Si0.5Ge0.5(100)(2×1) with one H per dimer atom, etch step (*Ge)Ge(OH)3 + H2O(g) + H2O(g) → *GeH + Ge(OH)4(g) + H2O(g) (H2O breaking the last Ge-Ge back bond, with a second H2O as the proton's relay; once the site has reacted with 2 H2O), lateral cell area of 1.22 nm² / r2SCAN+rVV10 (remark: this method missed its lab check on barriers; a higher saddle may lie on the way; a lower path may exist; one random arrangement of the alloy) / intrinsic barrier from the adsorbed state: 1.70 eV / transition-state energy vs. reactants at infinite separation: 0.69 eV / reverse barrier height referenced to the adsorbed products: 1.38 eV
N on O's site in a stack of monoclinic HfO2(001) between TaC(001) electrodes, distance to the outermost electrode plane 2.1 Å, interface 1, neighbours: 2 Hf, 1 Ta, sheet density 7.5×10¹³ cm⁻² / DFT-PBEsol (remark: one site in one model; not checked against measurements) / formation energy with the electron reservoir at the electrode Fermi level and N2 and O2 molecules as the atomic reservoirs: 3.12 eV
2H-molybdenum(IV) selenide, substitutional As on the Mo site (As(Mo)) / DFT-HSE06 (remark: not converged with the cell's size; a charge may not be stable; this method missed its lab check) / transition level ε(+/0) measured from the VBM: 0.03 eV / transition level ε(+/0) measured down from the CBM: 1.38 eV
clean Cu(111), reaction C4H10N* → C4H9N + H* at a full inhibitor layer of butylamine (bound by BuNH2 → C4H10N* + ½ H2; 6.1 per nm²), lateral cell area: 1.48 nm² / transition-state theory on r2SCAN+rVV10 (remark: this method missed its lab check on layers' densities and losses) / log10 of the net rate per site in s⁻¹ at 150 °C, ignoring competing reactions: 1.4 / log10 of the net rate per site in s⁻¹ at 250 °C, ignoring competing reactions: 3.7 / log10 of the net rate per site in s⁻¹ at 350 °C, ignoring competing reactions: 5.2 / log10 of the net rate per site in s⁻¹ at 450 °C, ignoring competing reactions: 6.4
gaseous RuHF2⁺, triplet, cation of: difluorohydridoruthenium / ωB97X-D3(BJ) / r(Ru-H): 1.540 angstrom / Ru–F distance (center to ligand): 1.750 angstrom / angle subtended at Ru by two F atoms: 127 ° / F–Ru–H valence angle: 96 °
stack of monoclinic HfO2(010) between Mo(110) electrodes, heterointerface 2 / DFT-r2SCAN (remark: one small model of the interface) / Mo-Hf bonds per unit interface area, from electrode Mo to oxide Hf: 3.7 per nm² / average Mo-Hf bond length at the electrode/oxide interface, from electrode to oxide: 3.32 angstrom / Mo-O bonds per unit interface area, from electrode Mo to oxide O: 15.0 per nm² / average Mo-O bond length at the electrode/oxide interface, from electrode to oxide: 2.18 angstrom
hexagonal ZrNiAl (P-62m), DFT-r2SCAN optimised crystal structure / DFT-HSE06 / (ρ₀λ)_a, constant mean free path: 137 ×10⁻¹⁶ Ω m² / resistivity–mean free path product for transport along c, constant-λ approximation: 9.35 ×10⁻¹⁶ Ω m² / ρλ product (constant mean free path, from the direction-averaged conductivity): 24.7 ×10⁻¹⁶ Ω m²
oxygen vacancy with incorporated nitrogen near the interface between amorphous Al2O3 and the amorphous InGa3Zn2O8 beneath it, d_int = 0.8 Å (in a-InGa3Zn2O8, from interface #2) / DFT-r2SCAN (remark: one site in one model; the glass itself may hold the carrier; the same calculation in HSE06 missed its lab check) / Fermi level above the amorphous InGa3Zn2O8 VBM at which charge states +1 and -1 have equal formation energy: 1.38 eV
β-Si3N4(10-10) with 4.5 NH2 and 4.5 NH per nm², C atom (in C3H9Si; bonded to 3 H and Si; one of 3 alike) of the adsorbed product of the step N-H* + SiMe3(NMe2) → N-SiMe3* + HNMe2, coverage 0.76 per nm² / PBEsol ΔSCF on r2SCAN+rVV10 geometries (remark: not checked against measurements; the product may have lower forms) / C 1s BE shift referenced to C attached to 3 H and one Si in TMSDMA vapor: -1.12 eV
quartz (silicon dioxide) (P3221), As interstitial defect (As(i)) / DFT-HSE06 / nearest-neighbour As–O distance, charge state +3: 1.69 angstrom / nearest-neighbour As–O distance, charge state +2: 2.10 angstrom / nearest-neighbour As–O distance, charge state +1: 2.01 angstrom / nearest-neighbour As–O distance, charge state 0: 1.82 angstrom / nearest-neighbour As–O distance, charge state -1: 1.92 angstrom / nearest-neighbour As–Si distance, charge state -2: 2.30 angstrom
amorphous In-Ga-Zn oxide (In:Ga:Zn = 2:2:1), O atom (bonded to 2 In, 1 Ga and 1 Zn at 1.87 to 2.33 Å), defect-free, quenched sample 4 / DFT-r2SCAN (remark: such values missed their lab check; a learned potential made the glass) / ¹⁷O quadrupole coupling constant (C_Q): -2.54 MHz / EFG tensor asymmetry: 0.87
amorphous InGaZnO4 of low density (5.53 g/cm³), O vacancy (charge +1; the missing O was bonded to 1 Ga and 2 Zn; nearest metals Ga at 1.6 Å, Zn at 1.9 Å, Ga at 3.0 Å, Zn at 3.2 Å and Ga at 3.7 Å) / DFT-HSE06 (remark: not checked against measurements; a learned potential made the glass) / relative energy referenced to the average of the two adjacent charge states (if positive, not stable at any Fermi level): 0.72 eV